{"compound": "Hf2ZrSiO8", "space_group": "P-42m", "method": "mBJ", "50th-percentile optical transition energy [eV]": 10.62}
{"compound": "LuAlB2O6", "space_group": "R-3", "system": "+0.8% (0001) biaxial strain", "method": "PBEsol", "50th-percentile optical transition energy [eV]": 11.15, "total energy per atom referenced to zero strain [meV/atom]": 1.389, "average in-plane stress (tensile positive) [GPa]": 3.264}